Calculations on Ta((CH3)3CN)(N(CH3)2)2(NH) adsorbed on N-terminated ε-TaN(10-11) with rev-vdW-DF2 yield a q_Bader(ads) of -0.67 e, a change in work function due to adsorption of one adsorbate per 1.96 nm² of -0.56 eV and an ω_max of the adsorbate (harmonic) of 3228 1/cm.